Calculated properties

TASK run on interstitial H near the interface of HfO2 on Ge(001), 0.2 Å into the amorphous HfO2 from interface 1, the upper (001) face of Ge against HfO2, bonded to 1 O at charge +1, bonded to 1 O at charge -1 (remark: one site in one model; one charge is only metastable; includes a wider rearrangement of the stack; the H stays a proton, with its electrons on the stack's own atoms; its depth differs with its charge; the same calculation in HSE06 missed its lab check) finished: energy of the +1/0 charge transition level above the valence-band maximum of germanium = 0.89 eV
HISS run on H-decorated B_Ge near the (001) Ge–GeO2 interface, at a depth of 3.6 Å in the Ge from interface 1 (remark: one site in one model; the same calculation in HSE06 missed its lab check) finished: energy of the 0/-1 charge transition level above the valence-band maximum of germanium = 0.67 eV